Calculated properties

Task: estimate the WC result for ErPdGa in Pnma.
Answer: density of states within about 0.4 eV of the Fermi level 3.486 states/eV per atom, spin polarisation near the Fermi level -85.31 % and largest spin moment on one atom 2.472 μB

Q: What does HSE give for tetragonal LiAg3Pb4Te4F4 in I-42m, #121?
A: The density is 8.023 g/cm³, the mean distance to the nearest neighbour is 2.707 Å, the lattice constant a is 6.056 Å, the lattice constant c is 19.71 Å, the mean distance from Ag to its 8 nearest neighbours is 2.956 Å and the mean distance from Li to its 8 nearest neighbours is 2.931 Å.

Q: What does r²SCAN give for the (11-20) surface of TaMo3C2N2 in P-6m2 (5.8 Å film)?
A: The density of states within about 0.2 eV of the Fermi level is 0.608 states/eV per atom.

Task: estimate the r2SCAN+SOC result for the (110) surface of Y3Te2Se in I4/mmm (8.9 Å film).
Answer: work function 2.59 eV